Computed values

With rev-vdW-DF2, we obtain for orthorhombic Mo<sub>2</sub>TiWTe<sub>8</sub> (space group Imm2, no. 44) (-2.4% uniaxial strain along [010]) a DOS near E<sub>F</sub> (about ±0.4 eV) of 0.420 states/eV per atom, a strain energy E<sub>s</sub> of 1.983 meV atom⁻¹ and an applied uniaxial stress (σ > 0 for tension) of -1.150 GPa.

With WC, we obtain for Y4RuNi3 (space group I4/mmm) (I4/mmm order with 42% unlike pairs) a DOS near E<sub>F</sub> (about ±0.4 eV) of 0.639 states/eV per atom.

With DFT-r2SCAN, we obtain for AgGe2Te3 (space group C2/c) a DOS near E<sub>F</sub> (about ±0.4 eV) of 0.427 states/eV per atom.

Calculations on monoclinic NiPtSi<sub>2</sub> (space group Pm, no. 6) (+1.6% biaxial strain in the (001) plane) with AM05 yield a DOS near E<sub>F</sub> (about ±0.4 eV) of 0.280 states/eV per atom.

Calculations on tetragonal Pt<sub>12</sub>Mn<sub>3</sub>Sc (space group P4/mmm, no. 123) with DFT-PBEsol yield a DOS near E<sub>F</sub> (about ±0.4 eV) of 0.754 states/eV per atom, a DOS spin polarization near E<sub>F</sub> of 28.94 % and a maximum site-projected spin moment of 3.682 Bohr magnetons.

Calculations on Na2CoSe2 (space group Ibam) (spins up-up-down) with DFT (LDA) yield a DOS near E<sub>F</sub> (about ±0.4 eV) of 0.783 states/eV per atom, a DOS spin polarization near E<sub>F</sub> of -1.45 % and a maximum site-projected spin moment of 0.870 Bohr magnetons.

With DFT-PBEsol, we obtain for hexagonal MoNi<sub>2</sub> (space group P6<sub>3</sub>/mmc, no. 194) (remark: doubtful: the average over energy may be far from the value at the Fermi level itself, and can even change the other way) a DOS near E<sub>F</sub> (about ±0.4 eV) of 1.423 states/eV per atom.

Calculations on monoclinic Mo<sub>2</sub>TiS<sub>8</sub> (space group C2/m, no. 12) with DFT-HSE06 yield a DOS near E<sub>F</sub> (about ±0.4 eV) of 0.315 states/eV per atom.

With DFT-r2SCAN, we obtain for tetragonal YSi<sub>2</sub> a DOS near E<sub>F</sub> (about ±0.4 eV) of 0.397 states/eV per atom.

With optB88-vdW, we obtain for La2Fe4AsPN2 (space group Amm2) (no spin) a DOS near E<sub>F</sub> (about ±0.4 eV) of 0.779 states/eV per atom.

With DFT-PBEsol, we obtain for orthorhombic In<sub>2</sub>TlHg<sub>3</sub>Y<sub>3</sub>Mg<sub>3</sub> (space group Imm2, no. 44) (+2.25% shear strain between [010] and [001]) a DOS near E<sub>F</sub> (about ±0.4 eV) of 0.328 states/eV per atom, a strain energy E<sub>s</sub> of 0.948 meV atom⁻¹ and a τ of 0.601 GPa.

Calculations on rhombohedral InSr<sub>8</sub>N<sub>4</sub> (space group R-3m, no. 166) with DFT (LDA) (remark: doubtful: the average over energy may be far from the value at the Fermi level itself, and can even change the other way) yield a DOS near E<sub>F</sub> (about ±0.4 eV) of 0.446 states/eV per atom.

With PBEsol+SOC, we obtain for hexagonal Mg<sub>2</sub>Eu (space group P6/mmm, no. 191) a DOS near E<sub>F</sub> (about ±0.4 eV) of 1.916 states/eV per atom, a maximum site-projected spin moment of 6.606 Bohr magnetons and a maximum absolute site-resolved orbital moment m<sub>orb</sub> of 0.310 Bohr magnetons.

With HSE03, we obtain for MnRh4Au (space group P-1) a DOS near E<sub>F</sub> (about ±0.4 eV) of 0.661 states/eV per atom, a DOS spin polarization near E<sub>F</sub> of -10.63 % and a maximum site-projected spin moment of 4.240 Bohr magnetons.

Calculations on Ir2CoPtSi2 (space group P3m1) with DFT-r2SCAN yield a DOS near E<sub>F</sub> (about ±0.4 eV) of 0.402 states/eV per atom, a DOS spin polarization near E<sub>F</sub> of -19.77 % and a maximum site-projected spin moment of 1.824 Bohr magnetons.

With DFT-r2SCAN, we obtain for monoclinic In<sub>2</sub>Y<sub>4</sub>O (space group P2<sub>1</sub>/m, no. 11) (+2% biaxial strain in the (001) plane) a DOS near E<sub>F</sub> (about ±0.4 eV) of 0.530 states/eV per atom, a strain energy E<sub>s</sub> of 5.073 meV atom⁻¹ and an average in-plane stress (σ<sub>xx</sub> + σ<sub>yy</sub>)/2 (tensile > 0) of 1.487 GPa.